{"compound": "La2InSn", "space_group": "#74", "method": "DFT-r2SCAN", "number of 5d electrons per lanthanum atom in filled states": 2.2, "mean energy of the filled lanthanum 5d states measured from the Fermi level [eV]": -1.76, "number of 4f electrons per lanthanum atom in filled states": 0.1, "mean energy of the filled lanthanum 4f states measured from the Fermi level [eV]": -1.12, "number of 5s electrons per indium atom in filled states": 1.2, "mean energy of the filled indium 5s states measured from the Fermi level [eV]": -5.34}
{"compound": "L12 MgAg3", "method": "DFT-r2SCAN", "number of 4d electrons per silver atom in filled states": 9.9, "mean energy of the filled silver 4d states measured from the Fermi level [eV]": -5.11}